crystal & symmetry & case & functional & remark & result \\
\hline
orthorhombic In$_{2}$B$_{3}$P$_{5}$ & Imm2, orthorhombic & constrained to the Ga$_{2}$B$_{3}$P$_{5}$ lattice & hybrid DFT (HSE06) & - & density of states within about 0.2 eV of the Fermi level 0.028 states/eV per atom \\
orthorhombic Ti$_{3}$TaN$_{2}$ & Imm2, orthorhombic & - & DFT (PBEsol) & doubtful: the average over energy may be far from the value at the Fermi level itself, and can even change the other way & density of states within about 0.2 eV of the Fermi level 0.509 states/eV per atom \\
CoNiZn2 & P4/mmm & - & DFT (r2SCAN) & - & density of states within about 0.2 eV of the Fermi level 0.319 states/eV per atom; mean Fermi velocity 5.848 10⁵ m/s; spin polarisation near the Fermi level -9.15 %; largest spin moment on one atom 1.647 μB \\
orthorhombic MgCuAl & Imma, orthorhombic & - & r²SCAN+SOC & - & density of states within about 0.2 eV of the Fermi level 0.217 states/eV per atom \\
CoAuBi3 & P21/m & +2% biaxial strain in the (001) plane, other dimensions held & DFT (r2SCAN) & - & density of states within about 0.2 eV of the Fermi level 0.591 states/eV per atom; energy relative to the unstrained cell 7.572 meV/atom; mean in-plane stress, positive in tension 2.331 GPa \\
cubic CaAl$_{3}$ & Fm$\bar{3}$m, cubic & constrained to the CaMg$_{3}$ lattice & DFT (r2SCAN) & doubtful & density of states within about 0.2 eV of the Fermi level 0.643 states/eV per atom; mean Fermi velocity 8.257 10⁵ m/s \\
rhombohedral CoAgCu$_{3}$ & R3m, rhombohedral & - & TASK & - & density of states within about 0.2 eV of the Fermi level 0.407 states/eV per atom; spin polarisation near the Fermi level -36.53 %; largest spin moment on one atom 2.014 μB \\
hexagonal NbPtSi & P6$_{3}$mc, hexagonal & constrained to the HfPtSi lattice & DFT (PBEsol) & - & density of states within about 0.2 eV of the Fermi level 0.974 states/eV per atom; Drude plasma energy (mean over directions) 2.935 eV; Drude plasma energy (in the basal plane) 2.606 eV; Drude plasma energy (along c) 3.502 eV; resistivity times mean free path, ρλ (mean over directions) 14.57 10⁻¹⁶ Ω m²; resistivity times mean free path, ρλ (in the basal plane) 15.30 10⁻¹⁶ Ω m² \\
LiCaZnF6 & P312 & - & hybrid DFT (HSE06) & doubtful: a missing or small moment may come from starting with too little spin, or none & density of states within about 0.2 eV of the Fermi level 0.911 states/eV per atom \\
cubic Co$_{2}$ZnSn & Fm$\bar{3}$m, cubic & (110) biaxial strain, ε = +0.8% & DFT (r2SCAN) & - & density of states within about 0.2 eV of the Fermi level 0.524 states/eV per atom; mean Fermi velocity 5.521 10⁵ m/s; spin polarisation near the Fermi level -4.76 %; largest spin moment on one atom 0.756 μB; energy relative to the unstrained cell 1.587 meV/atom; mean in-plane stress, positive in tension 2.236 GPa \\
Pd3Rh & Pm-3m & on the lattice of Pd3Ag & r²SCAN+D3(BJ)-ATM & - & density of states within about 0.2 eV of the Fermi level 1.868 states/eV per atom; Drude plasma energy (mean over directions) 7.110 eV; resistivity times mean free path, ρλ (mean over directions) 4.492 10⁻¹⁶ Ω m² \\
tetragonal YAg$_{2}$ & I4/mmm, tetragonal & - & hybrid DFT (HSE06) & - & density of states within about 0.2 eV of the Fermi level 0.333 states/eV per atom; mean Fermi velocity 6.697 10⁵ m/s \\
rhombohedral AuSn$_{2}$ & R$\bar{3}$m, rhombohedral & shear strain of +0.75% between the [11$\bar{2}$0] and [0001] directions & LDA+SOC & - & density of states within about 0.2 eV of the Fermi level 0.505 states/eV per atom; mean Fermi velocity 8.980 10⁵ m/s \\
orthorhombic Ta$_{2}$NbAsB$_{2}$ & Amm2, orthorhombic & constrained to the Ta$_{2}$NbAsP$_{2}$ lattice & DFT (r2SCAN) & - & density of states within about 0.2 eV of the Fermi level 0.659 states/eV per atom \\
tetragonal TiNb$_{2}$N & P4/nmm, tetragonal & constrained to the HfNb$_{2}$N lattice & TM & - & density of states within about 0.2 eV of the Fermi level 0.730 states/eV per atom \\
MoSi & P4/nmm & - & HISS & - & density of states within about 0.2 eV of the Fermi level 0.206 states/eV per atom; mean Fermi velocity 6.231 10⁵ m/s \\
hexagonal MgAl$_{5}$ & P$\bar{6}$2m, hexagonal & constrained to the MgGa$_{5}$ lattice & AM05 & doubtful & density of states within about 0.2 eV of the Fermi level 0.433 states/eV per atom \\
orthorhombic WMo$_{2}$ & Fmmm, orthorhombic & - & DFT (r2SCAN) & - & density of states within about 0.2 eV of the Fermi level 0.529 states/eV per atom; mean Fermi velocity 7.440 10⁵ m/s; shear modulus (Hill average) 138.2 GPa; Young's modulus (Hill average) 357.5 GPa; Poisson's ratio (Hill average) 0.293; longitudinal speed of sound in a polycrystal 5.992 km/s \\
hexagonal LaPdSi & P$\bar{6}$m2, hexagonal & - & HISS+SOC & - & density of states within about 0.2 eV of the Fermi level 0.519 states/eV per atom; mean Fermi velocity 5.413 10⁵ m/s; shear modulus (Hill average) 26.41 GPa; Young's modulus (Hill average) 72.70 GPa; elastic constant C11 152.0 GPa; elastic constant C12 98.70 GPa \\
cubic HfNi$_{4}$Pt & F$\bar{4}$3m, cubic & - & hybrid DFT (HSE06) & - & density of states within about 0.2 eV of the Fermi level 0.557 states/eV per atom \\
tetragonal Hf$_{2}$Ti$_{2}$CN$_{3}$ & P4mm, tetragonal & - & BLYP & - & density of states within about 0.2 eV of the Fermi level 0.325 states/eV per atom \\
tetragonal TaOsRh$_{2}$ & P4/mmm, tetragonal & - & hybrid DFT (HSE06) & - & density of states within about 0.2 eV of the Fermi level 0.509 states/eV per atom; mean Fermi velocity 6.102 10⁵ m/s; Poisson's ratio (Hill average) 0.255; longitudinal speed of sound in a polycrystal 5.869 km/s; transverse speed of sound in a polycrystal 3.367 km/s; elastic Debye temperature 457.6 K \\
LaCu2Ga3 & P6/mmm & - & DFT (PBEsol) & - & density of states within about 0.2 eV of the Fermi level 0.308 states/eV per atom \\
Ta2GaB & R3m & - & WC & - & density of states within about 0.2 eV of the Fermi level 0.317 states/eV per atom; mean Fermi velocity 4.897 10⁵ m/s \\